Computed values

[r2SCAN] Hf4GaC2S in P-6m2: states at Fermi level with spin-orbit coupling = 0.19 per eV per atom
[r2SCAN] SrMgAg4In2 in R-3m: resistivity times mean free path along worst axis = 20.8 ×10⁻¹⁶ Ω m²
[r2SCAN] orthorhombic As₄CaLa₂Pd₄ in No. 47: electrons per atom (filled shells, La 5d) = 2.1, band centre from the Fermi level (filled shells, La 5d) = -2.97 eV, electrons per atom (filled shells, La 4f) = 0.2, band centre from the Fermi level (filled shells, La 4f) = -2.20 eV, electrons per atom (filled shells, Pd 4d) = 9.2, band centre from the Fermi level (filled shells, Pd 4d) = -3.53 eV
[r2SCAN] K3Li2Ba3Al4O2(BO3)6F in P-62c: distance to the next valence band = 0.00 eV
[r2SCAN] orthorhombic AlC₂Hf₄ in No. 63: unscreened plasma energy of free electrons = 3.60 eV, least unscreened plasma energy over polarisations = 2.85 eV, lowest plasmon = 19.09 eV, sunlight absorbed by an opaque piece = 51 %, daylight through a 10 nm film = 33 %, width of hyperbolic range = 0.00 eV
[r2SCAN] Sr2GaSi3 in Fmmm: unscreened plasma energy of free electrons = 4.29 eV, least unscreened plasma energy over polarisations = 2.88 eV, lowest plasmon = 1.91 eV, width of clear window above plasmon = 0.00 eV, sunlight absorbed by an opaque piece = 47 %, daylight through a 10 nm film = 57 %
[r2SCAN] tetragonal Pd₆ScZn in No. 123: formation energy = -0.60 eV/atom
[r2SCAN+rVV10] Hg(IO3)2 in P21: mean Bader charge (Hg) = 1.22 e, mean Bader charge (I) = 2.71 e, mean Bader charge (O) = -1.11 e
[r2SCAN+U+rVV10] triclinic Br₅CoCsCu in No. 2: magnetic moment = 0.25 μB/atom
[r2SCAN] NbFeB4 in Pbam: mean Bader basin volume (Nb) = 11.4 Å³, mean Bader basin volume (Fe) = 8.6 Å³, mean Bader basin volume (B) = 7.5 Å³
[r2SCAN] Ti3Ir2CuGaAl2 in Amm2: elastic constant (C11) = 266 GPa, elastic constant (C12) = 125 GPa, elastic constant (C13) = 114 GPa, elastic constant (C22) = 297 GPa, elastic constant (C23) = 129 GPa, elastic constant (C33) = 308 GPa
[r2SCAN] monoclinic Al₂Ga₄Y₃ in No. 12: unscreened plasma energy of free electrons = 4.29 eV, least unscreened plasma energy over polarisations = 3.77 eV, lowest plasmon = 13.98 eV, sunlight absorbed by an opaque piece = 49 %, daylight through a 10 nm film = 27 %, width of hyperbolic range = 0.00 eV
[r2SCAN+rVV10] triclinic FPtS₄ in No. 2: hole density of states mass = 1.4 m_e, effective density of valence states at 300 K = 4.1e+19 per cm³, distance to the next valence band = 0.18 eV
[r2SCAN] orthorhombic FN₃Y₄ in No. 65: mean Bader charge (Y) = 1.78 e, mean Bader charge (N) = -2.06 e, mean Bader charge (F) = -0.93 e
[r2SCAN] monoclinic F₁₂HgK₂Zn₃ in No. 12: nearest neighbours (Zn–F) = 1.91 Å, nearest neighbours (Hg–F) = 2.06 Å, nearest neighbours (K–F) = 2.86 Å
[r2SCAN] orthorhombic Ag₂Pd₃Y in No. 65: resistivity times mean free path along worst axis = 22.4 ×10⁻¹⁶ Ω m²